Calculated properties

Task: estimate the PBEsol result for a (100) slab of Gd$_2$Te$_3$ in Pnma, No. 62 (film 17.9 angstroms in thickness).
Answer: average nearest-neighbor distance ⟨d$_{NN}$⟩ 3.042 Å, z$_{max}$ − z$_{min}$ of the slab's atomic positions 17.62 Å and smallest interatomic separation 2.937 Å

Q: What does r2SCAN give for a (110) slab of Ta$_3$Au in P4/mmm, No. 123 (film 7.1 angstroms in thickness)?
A: The average nearest-neighbor distance ⟨d$_{NN}$⟩ is 2.771 Å, the z$_{max}$ − z$_{min}$ of the slab's atomic positions is 4.746 Å and the smallest interatomic separation is 2.726 Å.

Task: estimate the r2SCAN+D3(BJ) result for a 2D sheet of SbSe$_2$ in R-3m, No. 166 (2-layer stack).
Answer: average nearest-neighbor distance ⟨d$_{NN}$⟩ 2.769 Å, thickness between the outermost atoms 9.583 Å and avg. interlayer spacing 6.266 Å

Task: estimate the r2SCAN result for the (10-10) surface of Co5Pd in P-3m1 (4.4 Å film).
Answer: average nearest-neighbor distance ⟨d$_{NN}$⟩ 2.383 Å, z$_{max}$ − z$_{min}$ of the slab's atomic positions 3.248 Å and smallest interatomic separation 2.318 Å